Simulation summary

HSE06 predicts that TbGa3B4O12 (space group R32) has a highest principal lattice thermal conductivity at 300 K from the Peierls–Boltzmann equation with the HSE06 hybrid functional of 5.84 W/mK.

HSE06 predicts that RbCuHfTe3 (space group P21/m) has a highest principal lattice thermal conductivity at 300 K from the Peierls–Boltzmann equation with the HSE06 hybrid functional of 1.29 W/mK and a relative increase in HSE06 κph at T = 300 K with all elements monoisotopic of 0.3 %.

HSE06 predicts that Al2InN3 (space group Cmc2_1) has a highest principal lattice thermal conductivity at 300 K from the Peierls–Boltzmann equation with the HSE06 hybrid functional of 68.44 W/mK.

HSE06 predicts that cochromite (Cr2CoO4) (temperature: 300) (remark: without scattering by spins) has a highest principal lattice thermal conductivity at 300 K from the Peierls–Boltzmann equation with the HSE06 hybrid functional of 54.60 W/mK, a κL,avg (300 K, isotopically pure, BTE, HSE06) of 55.29 W/mK, a phonon thermal conductivity along a at 300 K from the BTE with HSE06 force constants of 54.60 W/mK, a lattice thermal conductivity along the b axis at 300 K from the Boltzmann transport equation with HSE06 of 54.60 W/mK and a c-axis κl at T = 300 K obtained by solving the BTE at the HSE06 level of 54.60 W/mK.

HSE06 predicts that ZrOSe (space group P2_13) (temperature: 300) has a highest principal lattice thermal conductivity at 300 K from the Peierls–Boltzmann equation with the HSE06 hybrid functional of 8.42 W/mK, a κL,avg (300 K, isotopically pure, BTE, HSE06) of 8.72 W/mK, a four-phonon scattering fraction for heat-carrying phonons at 300 K (BTE, HSE06) of 2.0 %, a Λ50 at 300 K (phonon BTE, HSE06) of 55.2 nm, a phonon thermal conductivity along a at 300 K from the BTE with HSE06 force constants of 8.42 W/mK and a lattice thermal conductivity along the b axis at 300 K from the Boltzmann transport equation with HSE06 of 8.42 W/mK.

HSE06 gives PtYSb (space group F-43m) a highest principal lattice thermal conductivity at 300 K from the Peierls–Boltzmann equation with the HSE06 hybrid functional of 5.11 W/mK and a relative increase in HSE06 κph at T = 300 K with all elements monoisotopic of 0.41 %.

HSE06 gives V2YLaO8 (space group I-4m2) a highest principal lattice thermal conductivity at 300 K from the Peierls–Boltzmann equation with the HSE06 hybrid functional of 6.78 W/mK and a relative increase in HSE06 κph at T = 300 K with all elements monoisotopic of 0.1 %.

HSE06 predicts that ordered Mg0.5Cd0.5Te (space group P-4m2) has a highest principal lattice thermal conductivity at 300 K from the Peierls–Boltzmann equation with the HSE06 hybrid functional of 6.68 W/mK.

HSE06 gives BaSrCoN2 (space group C2/m) (temperature: 300) (remark: without scattering by spins) a highest principal lattice thermal conductivity at 300 K from the Peierls–Boltzmann equation with the HSE06 hybrid functional of 1.84 W/mK, a κL,avg (300 K, isotopically pure, BTE, HSE06) of 1.52 W/mK, a phonon thermal conductivity along a at 300 K from the BTE with HSE06 force constants of 1.41 W/mK, a lattice thermal conductivity along the b axis at 300 K from the Boltzmann transport equation with HSE06 of 1.47 W/mK and a c-axis κl at T = 300 K obtained by solving the BTE at the HSE06 level of 1.32 W/mK.

HSE06 gives PbHg2O4 (space group C2/m) (temperature: 300) a highest principal lattice thermal conductivity at 300 K from the Peierls–Boltzmann equation with the HSE06 hybrid functional of 8.60 W/mK, a κL,avg (300 K, isotopically pure, BTE, HSE06) of 5.54 W/mK, a four-phonon scattering fraction for heat-carrying phonons at 300 K (BTE, HSE06) of 12.0 %, a Λ50 at 300 K (phonon BTE, HSE06) of 26.6 nm, a phonon thermal conductivity along a at 300 K from the BTE with HSE06 force constants of 8.58 W/mK and a lattice thermal conductivity along the b axis at 300 K from the Boltzmann transport equation with HSE06 of 4.93 W/mK.

HSE06 gives InBiO4 (space group P2_1/c) (temperature: 300) a highest principal lattice thermal conductivity at 300 K from the Peierls–Boltzmann equation with the HSE06 hybrid functional of 20.36 W/mK, a κL,avg (300 K, isotopically pure, BTE, HSE06) of 16.75 W/mK, a four-phonon scattering fraction for heat-carrying phonons at 300 K (BTE, HSE06) of 5.3 %, a Λ50 at 300 K (phonon BTE, HSE06) of 53.3 nm, a phonon thermal conductivity along a at 300 K from the BTE with HSE06 force constants of 15.62 W/mK and a lattice thermal conductivity along the b axis at 300 K from the Boltzmann transport equation with HSE06 of 14.99 W/mK.

HSE06 gives FeAs4 (space group P2_1/c) (temperature: 300) a highest principal lattice thermal conductivity at 300 K from the Peierls–Boltzmann equation with the HSE06 hybrid functional of 15.56 W/mK, a κL,avg (300 K, isotopically pure, BTE, HSE06) of 14.44 W/mK, a four-phonon scattering fraction for heat-carrying phonons at 300 K (BTE, HSE06) of 2.0 %, a Λ50 at 300 K (phonon BTE, HSE06) of 121.9 nm, a phonon thermal conductivity along a at 300 K from the BTE with HSE06 force constants of 15.56 W/mK and a lattice thermal conductivity along the b axis at 300 K from the Boltzmann transport equation with HSE06 of 13.31 W/mK.

HSE06 predicts that HfNa2Te3 (space group C2/m) has a highest principal lattice thermal conductivity at 300 K from the Peierls–Boltzmann equation with the HSE06 hybrid functional of 0.81 W/mK and a relative increase in HSE06 κph at T = 300 K with all elements monoisotopic of 0.29 %.

HSE06 gives AlSiCN (space group Pmn2_1) (temperature: 300, grain: 20) a highest principal lattice thermal conductivity at 300 K from the Peierls–Boltzmann equation with the HSE06 hybrid functional of 304.08 W/mK, a κL,avg (300 K, isotopically pure, BTE, HSE06) of 271.04 W/mK, a four-phonon scattering fraction for heat-carrying phonons at 300 K (BTE, HSE06) of 1.5 %, a Λ50 at 300 K (phonon BTE, HSE06) of 454.8 nm, a phonon thermal conductivity along a at 300 K from the BTE with HSE06 force constants of 304.08 W/mK and a lattice thermal conductivity along the b axis at 300 K from the Boltzmann transport equation with HSE06 of 246.44 W/mK.

HSE06 gives AlCuSiSe4 (space group I-4) (temperature: 300) a highest principal lattice thermal conductivity at 300 K from the Peierls–Boltzmann equation with the HSE06 hybrid functional of 6.16 W/mK, a κL,avg (300 K, isotopically pure, BTE, HSE06) of 5.19 W/mK, a four-phonon scattering fraction for heat-carrying phonons at 300 K (BTE, HSE06) of 8.8 %, a Λ50 at 300 K (phonon BTE, HSE06) of 119.6 nm, a phonon thermal conductivity along a at 300 K from the BTE with HSE06 force constants of 4.60 W/mK and a lattice thermal conductivity along the b axis at 300 K from the Boltzmann transport equation with HSE06 of 4.60 W/mK.

HSE06 predicts that ZrGd2O5 (space group Pnma) (temperature: 300) (remark: without scattering by spins) has a highest principal lattice thermal conductivity at 300 K from the Peierls–Boltzmann equation with the HSE06 hybrid functional of 7.01 W/mK, a κL,avg (300 K, isotopically pure, BTE, HSE06) of 4.88 W/mK, a phonon thermal conductivity along a at 300 K from the BTE with HSE06 force constants of 3.72 W/mK, a lattice thermal conductivity along the b axis at 300 K from the Boltzmann transport equation with HSE06 of 7.01 W/mK and a c-axis κl at T = 300 K obtained by solving the BTE at the HSE06 level of 3.82 W/mK.

HSE06 gives ScY3O6 (space group R-3) a highest principal lattice thermal conductivity at 300 K from the Peierls–Boltzmann equation with the HSE06 hybrid functional of 12.59 W/mK.

HSE06 predicts that huntite-type NdAl3B4O12 has a highest principal lattice thermal conductivity at 300 K from the Peierls–Boltzmann equation with the HSE06 hybrid functional of 9.53 W/mK and a relative increase in HSE06 κph at T = 300 K with all elements monoisotopic of 1.64 %.

HSE06 gives Na2Se2O7 (space group P-1) a highest principal lattice thermal conductivity at 300 K from the Peierls–Boltzmann equation with the HSE06 hybrid functional of 1.04 W/mK.

HSE06 gives ordered Sc3.5In1.5N (space group I4/mmm) (temperature: 300) (remark: without scattering by electrons; metallic, and in good metals electrons carry most of the heat; the lattice part leaves out scattering by electrons, so may be too high) a highest principal lattice thermal conductivity at 300 K from the Peierls–Boltzmann equation with the HSE06 hybrid functional of 12.10 W/mK, a κL,avg (300 K, isotopically pure, BTE, HSE06) of 9.07 W/mK, a phonon thermal conductivity along a at 300 K from the BTE with HSE06 force constants of 12.10 W/mK, a lattice thermal conductivity along the b axis at 300 K from the Boltzmann transport equation with HSE06 of 12.10 W/mK and a c-axis κl at T = 300 K obtained by solving the BTE at the HSE06 level of 2.95 W/mK.

HSE06 predicts that Ni3SeO6 (space group R3) (temperature: 300, grain: 20) (remark: without scattering by spins) has a highest principal lattice thermal conductivity at 300 K from the Peierls–Boltzmann equation with the HSE06 hybrid functional of 12.42 W/mK, a κL,avg (300 K, isotopically pure, BTE, HSE06) of 12.46 W/mK, a phonon thermal conductivity along a at 300 K from the BTE with HSE06 force constants of 12.42 W/mK, a lattice thermal conductivity along the b axis at 300 K from the Boltzmann transport equation with HSE06 of 12.42 W/mK and a c-axis κl at T = 300 K obtained by solving the BTE at the HSE06 level of 11.90 W/mK.

HSE06 gives ScKGe2O6 (space group C2/c) a highest principal lattice thermal conductivity at 300 K from the Peierls–Boltzmann equation with the HSE06 hybrid functional of 5.97 W/mK.

HSE06 gives Al2CaO4 (space group P2_1) (temperature: 300) a highest principal lattice thermal conductivity at 300 K from the Peierls–Boltzmann equation with the HSE06 hybrid functional of 2.65 W/mK, a κL,avg (300 K, isotopically pure, BTE, HSE06) of 2.33 W/mK, a four-phonon scattering fraction for heat-carrying phonons at 300 K (BTE, HSE06) of 13.7 %, a Λ50 at 300 K (phonon BTE, HSE06) of 11.1 nm, a phonon thermal conductivity along a at 300 K from the BTE with HSE06 force constants of 2.51 W/mK and a lattice thermal conductivity along the b axis at 300 K from the Boltzmann transport equation with HSE06 of 2.16 W/mK.

HSE06 gives SnIn2Te (space group I-42d) a highest principal lattice thermal conductivity at 300 K from the Peierls–Boltzmann equation with the HSE06 hybrid functional of 4.13 W/mK.

HSE06 gives CdAg2GeTe4 (space group I-42m) a highest principal lattice thermal conductivity at 300 K from the Peierls–Boltzmann equation with the HSE06 hybrid functional of 1.44 W/mK and a relative increase in HSE06 κph at T = 300 K with all elements monoisotopic of 0.91 %.

HSE06 predicts that Al4CdAs4Se (space group R3m) has a highest principal lattice thermal conductivity at 300 K from the Peierls–Boltzmann equation with the HSE06 hybrid functional of 21.79 W/mK.

HSE06 predicts that InCuSeS (space group I2_12_12_1) has a highest principal lattice thermal conductivity at 300 K from the Peierls–Boltzmann equation with the HSE06 hybrid functional of 5.77 W/mK.

HSE06 gives Mg6SeS5 (space group C2/m) a highest principal lattice thermal conductivity at 300 K from the Peierls–Boltzmann equation with the HSE06 hybrid functional of 6.32 W/mK.

HSE06 gives AlZn2NaS4 (space group I-42m) a highest principal lattice thermal conductivity at 300 K from the Peierls–Boltzmann equation with the HSE06 hybrid functional of 6.75 W/mK.

HSE06 gives RbErZnSe3 (space group Cmcm) a highest principal lattice thermal conductivity at 300 K from the Peierls–Boltzmann equation with the HSE06 hybrid functional of 1.86 W/mK.

HSE06 predicts that Be2CaTe3 (space group Cc) (temperature: 300) has a highest principal lattice thermal conductivity at 300 K from the Peierls–Boltzmann equation with the HSE06 hybrid functional of 2.99 W/mK, a κL,avg (300 K, isotopically pure, BTE, HSE06) of 2.59 W/mK, a four-phonon scattering fraction for heat-carrying phonons at 300 K (BTE, HSE06) of 4.6 %, a Λ50 at 300 K (phonon BTE, HSE06) of 61.6 nm, a phonon thermal conductivity along a at 300 K from the BTE with HSE06 force constants of 2.41 W/mK and a lattice thermal conductivity along the b axis at 300 K from the Boltzmann transport equation with HSE06 of 2.28 W/mK.

HSE06 gives rhombohedral AlLaO3 a highest principal lattice thermal conductivity at 300 K from the Peierls–Boltzmann equation with the HSE06 hybrid functional of 10.38 W/mK.